Simulation summary

| formula | space group | system | functional | remark | result |
|---|---|---|---|---|---|
| ordered In₀.₅Al₀.₅N | P3m1 | neutral missing Al atom (v_Al), simulation box of 36 atoms | TPSS | - | total spin moment per cell 2.986 μ_B; maximum local spin moment 0.456 μ_B |
| In3As2Sb | P3m1 | Sn substituting for Sb, 1 in 4 | r2SCAN+rVV10 | doubtful: the moment doesn't fit the electron count, so bands are partly filled on this k-mesh | total spin moment per cell 0.667 μ_B; maximum local spin moment 0.189 μ_B |
| TaRb₃O₈ | I4̄2m | neutral missing Rb atom (v_Rb) (8-fold site), simulation box of 24 atoms | PBEsol | - | total spin moment per cell 1 μ_B; maximum local spin moment 0.118 μ_B |
| ordered Si₀.₃₇₅Ge₀.₆₂₅ | P3m1 | P-on-Ge substitution (P_Ge) (site 3 of 5), 20% P-doped | HSE06 | doubtful | total spin moment per cell 0.250 μ_B; maximum local spin moment 0.050 μ_B |
| TaLi₃O₄ | Pmn2₁ | neutral native Ta interstitial (Taᵢ), simulation box of 32 atoms | PBEsol | - | total spin moment per cell 1 μ_B |
| CdZnIn4O8 | I-4m2 | N substituting for O (next to 3 In and 1 Zn), 1 in 16 | revPBE | - | total spin moment per cell 1 μ_B; maximum local spin moment 0.547 μ_B |
| InScY₂N₄ | I4̄m2 | Si-on-N substitution (Si_N) (next to 1 In, 2 Sc and 3 Y), 1/16 substitution | LDA | doubtful | total spin moment per cell 0.364 μ_B; maximum local spin moment 0.143 μ_B |
| CrNaSe₂ | R3̄m | Ti-on-Cr substitution (Ti_Cr), 1/7 substitution | TPSS | - | total spin moment per cell 19 μ_B; maximum local spin moment 3.064 μ_B |
| ordered Ga₀.₅Al₀.₅P | P3m1 | Pb-on-Al substitution (Pb_Al) (site 2 of 3), 1/9 substitution | PBEsol | doubtful | total spin moment per cell 0.246 μ_B; maximum local spin moment 0.027 μ_B |
| ordered MoSe₀.₅Te₁.₅ | P3m1 | neutral missing Te atom (v_Te) (site 2 of 6), simulation box of 36 atoms | optB88-vdW | - | total spin moment per cell 1.963 μ_B; maximum local spin moment 0.626 μ_B |
| SnGeSi₂O₈ | P1 | B-on-Si substitution (B_Si) (site 2 of 2), 1/4 substitution | r2SCAN | - | total spin moment per cell 1.001 μ_B; maximum local spin moment 0.511 μ_B |
| BaSrIn2O5 | Cc | neutral In vacancy (4-fold site), 36-atom cell | PBE | doubtful: the moment doesn't fit the electron count, so bands are partly filled on this k-mesh | total spin moment per cell 2.778 μ_B; maximum local spin moment 0.714 μ_B |
| graphite (C) | P6₃/mmc | P on a lattice site (P_C) (site 1 of 2), 1/36 substitution | LDA | doubtful: the moment doesn't fit the electron count, so bands are partly filled on this k-mesh | total spin moment per cell 0.632 μ_B; maximum local spin moment 0.130 μ_B |
| H₆AlO₄Cl | C2/c | Se-on-Cl substitution (Se_Cl), 1/4 substitution | RPBE | - | total spin moment per cell 1 μ_B; maximum local spin moment 0.372 μ_B |
| CrF2 | P21/c | Ag substituting for Cr, under -1.2% of biaxial strain in the (100) plane, 1 in 12 | r2SCAN+rVV10 | - | total spin moment per cell 43 μ_B; maximum local spin moment 3.080 μ_B |
| Bi₂Sb₂SeTe₅ | - | neutral missing Te atom (v_Te) (site 3 of 5) in a sheet, simulation box of 20 atoms | r2SCAN | doubtful | total spin moment per cell 0.221 μ_B; maximum local spin moment 0.040 μ_B |
| rutile MnF2 | P42/mnm | Fe substituting for Mn, 1 in 8 | PBEsol | - | total spin moment per cell 0.999 μ_B; maximum local spin moment 4.515 μ_B |
| ordered WSe₁.₂₅S₀.₇₅ | Cm | Bi-on-S substitution (Bi_S) (site 1 of 3), 1/6 substitution | PBE+D3(BJ) | doubtful: the moment doesn't fit the electron count, so bands are partly filled on this k-mesh | total spin moment per cell 0.748 μ_B; maximum local spin moment 0.086 μ_B |
| SnSSe | - | Cl-on-S substitution (Cl_S) in a sheet, 14.3% Cl-doped | PBE+D3 | doubtful | total spin moment per cell 0.260 μ_B; maximum local spin moment 0.009 μ_B |
| SrHBr | P4/nmm | neutral Br interstitial, 24-atom cell | PBE | doubtful: a label or description may not fit the structure that was computed | total spin moment per cell 1 μ_B; maximum local spin moment 0.054 μ_B |
| NbTaO₅ | P2₁/m | Mo-on-Ta substitution (Mo_Ta), 1/4 substitution | PBEsol | doubtful | total spin moment per cell 0.112 μ_B; maximum local spin moment 0.079 μ_B |
| HfAl₂CdO₆ | P3̄m1 | Ag-on-Cd substitution (Ag_Cd), 1/4 substitution | PBE | - | total spin moment per cell 0.999 μ_B; maximum local spin moment 0.433 μ_B |
| SnSi7 | R3m | In substituting for Sn, 1 in 4 | LDA | doubtful: the moment doesn't fit the electron count, so bands are partly filled on this k-mesh | total spin moment per cell 0.541 μ_B; maximum local spin moment 0.097 μ_B |
| Ag₃ClBr₂ | P3̄m1 | Hg-on-Ag substitution (Hg_Ag) (next to 3 Br and 3 Cl), 1/12 substitution | PBE | doubtful | total spin moment per cell 0.102 μ_B; maximum local spin moment 0.032 μ_B |
| PbBi2ZrO6 | R3 | neutral Bi vacancy (site 1 of 2), 30-atom cell | WC | doubtful | total spin moment per cell 0.000 μ_B; maximum local spin moment 0.000 μ_B |
| Ag2Nb4O11 | R3c | N substituting for O (site 5 of 5), 1 in 22 | r2SCAN | - | total spin moment per cell 1.001 μ_B; maximum local spin moment 0.325 μ_B |
| AlGa₂N₃ | P3m1 | Ti-on-Ga substitution (Ti_Ga) (site 3 of 4), 1/16 substitution | r2SCAN | - | total spin moment per cell 0.938 μ_B; maximum local spin moment 0.582 μ_B |
| MnSr₂O₄ | I4/mmm | neutral missing Mn atom (v_Mn), simulation box of 28 atoms | TPSS | doubtful | total spin moment per cell 0.445 μ_B; maximum local spin moment 2.363 μ_B |
| ordered Ga₀.₂₅Al₀.₇₅N | P4̄3m | C-on-N substitution (C_N), 25% C-doped | PBE | - | total spin moment per cell 0.994 μ_B; maximum local spin moment 0.449 μ_B |
| AlAs | - | neutral native Al interstitial (Alᵢ), simulation box of 54 atoms | PBE | doubtful | total spin moment per cell 0.035 μ_B; maximum local spin moment 0.001 μ_B |
| Ga₂InScO₆ | R3 | Cd-on-In substitution (Cd_In), 1/4 substitution | optB88-vdW | doubtful: a missing or small moment may come from starting with too little spin, or none | total spin moment per cell 0.000 μ_B; maximum local spin moment 0.000 μ_B |
| Sn₂Zr₂S₇Se | P3m1 | Sb-on-Sn substitution (Sb_Sn) (site 1 of 2), 16.7% Sb-doped | LDA | doubtful | total spin moment per cell 0.103 μ_B; maximum local spin moment 0.014 μ_B |